DFT results

compound  theory  remark  activation barrier from the separately adsorbed reactants [eV]
reaction Ru(EtCp)* + O* → Ru(cyclo[C(CHCH3)CHCHCHCH])* + OH* on Ru(10-11)  RPBE//rev-vdW-DF2  the barrier may be too low, as DFT didn't follow the whole path  1.43